First-principles data

compound; symmetry; method; result
triclinic C6H8Li2O10S2; P-1; r²SCAN+rVV10; ΔE(VB1–VB2) 0.02 eV
orthorhombic C5H2AgN5; Pna21; r²SCAN+rVV10 shifted to the HSE06 gap; "energy at which direct absorption first reaches 1 per micrometre 3.16 eV; calculated absorption threshold measured from the band-gap energy 0.00 eV; energy at which direct absorption first reaches 10 per micrometre 3.17 eV; direct contribution to the absorption coefficient at 589 nm 0.00 per μm; ideal PCE at 0.5 μm absorber thickness (direct transitions only) 3.1 %"
Y2NiAuC; P4/mmm; DFT-r2SCAN; "4d orbital population per Y atom (occupied states) 2.1; Y 4d-band center vs. E_F (occupied states) -2.86 eV; 3d orbital population per Ni atom (occupied states) 8.7; Ni 3d-band center vs. E_F (occupied states) -2.54 eV; 5d orbital population per Au atom (occupied states) 9.6; Au 5d-band center vs. E_F (occupied states) -5.16 eV"
triclinic LiTl2AgF8; P-1; DFT-HSE06; calculated band gap 1.25 eV